Computed values

According to r2SCAN on r2SCAN+rVV10 geometries, the 180° domain wall on (010) in polar orthorhombic (Pca21) Hf0.944Ti0.056O2 (with the tetragonal pattern kept and the polar layers in register, one random arrangement of 216 sites) (remark: not checked against measurements) has a domain wall formation energy per unit area of 340 mJ/m² and a mean barrier for the wall to move one step, held flat (with oxygen staying in its cation tetrahedron) of 80 mJ/m².
According to r2SCAN+rVV10, a 180° domain wall on the (010) plane of Pca2_1 HfO<sub>2</sub> (with polar layers in register and the tetragonal pattern intact, strained -2% biaxially in the plane normal to the polar axis) (remark: not checked against measurements) has a domain wall formation energy per unit area of 507.5 mJ/m², a coherent domain-wall motion barrier per step, with O kept in its cation tetrahedron of 50.2 mJ/m², an E<sub>crit</sub> for rigid DW motion (0 K, O remaining in its cation tetrahedron) of 3.4 MV/cm, a change in polarization across the wall, with oxygen staying in its cation tetrahedron of 120.4 μC/cm² and a normal expansion at the domain wall, δ<sub>⊥</sub> of 10 pm.
At the PBEsol level, the (110)-oriented 180° domain wall in tetragonal BaTiO<sub>3</sub> (with a and b clamped to SrTiO3) (remark: not checked against measurements) shows a domain wall formation energy per unit area of 19.5 mJ/m², an activation energy per unit area for moving the entire domain wall one step of 39.3 mJ/m² and a polarization change across the domain wall of 83.7 μC/cm².
At the HSE06 on r2SCAN+rVV10 geometries level, a 180° domain wall on the (010) plane of Pca2_1 ZrO<sub>2</sub> (with the tetragonal pattern reversed and the polar layers in register, which is locally Pbca, strained across the polar axis by +1.5% along a and 0% along b) (remark: not checked against measurements) shows a domain wall formation energy per unit area of 22.9 mJ/m² and a coherent domain-wall motion barrier per step, with O kept in its cation tetrahedron of 506.7 mJ/m².
At the r2SCAN+rVV10 level, w-CdS with a 180° domain wall on (21-30) (IDB* inversion domain boundary, kinks every 2½ unit cells, wall step by motion of these kinks, biaxial strain of +3% normal to the c axis) (remark: not checked against measurements) shows a domain wall formation energy per unit area of 101.5 mJ/m², an activation energy per unit area for moving the entire domain wall one step of 43.4 mJ/m², a critical electric field for barrier-free rigid-wall translation at 0 K of 13 MV/cm and a polarization change across the domain wall of 93.7 μC/cm².
At the r2SCAN+rVV10 level, w-Ga<sub>0.833</sub>In<sub>0.167</sub>N with a 180° domain wall on (10-10) (IDB*-type inversion domain wall (zigzag), one random occupation of a 216-site cell) (remark: not checked against measurements) shows a domain wall formation energy per unit area of 311 mJ/m² and a mean domain-wall motion barrier (rigid planar wall, one step) of 555 mJ/m².
According to r2SCAN on r2SCAN+rVV10 geometries, a 180° domain wall on the (010) plane of Pca2_1 Hf<sub>0.944</sub>Si<sub>0.056</sub>O<sub>2</sub> (same tetragonal pattern on both sides, polar layers in registry, one random alloy configuration, 216-site supercell) (remark: not checked against measurements; the walls aren't all flat; a lower form on the path isn't counted) has a domain wall formation energy per unit area of 120 mJ/m² and a mean barrier for the wall to move one step, held flat (with oxygen staying in its cation tetrahedron) of 58 mJ/m².
According to HSE06 on r2SCAN+rVV10 geometries, w-AlN with a 180° domain wall on (21-30) (IDB* inversion domain boundary, kinks every 2½ unit cells, wall step by motion of these kinks, biaxial strain of -1% normal to the c axis) (remark: not checked against measurements) has a domain wall formation energy per unit area of 296.9 mJ/m² and an activation energy per unit area for moving the entire domain wall one step of 219.8 mJ/m².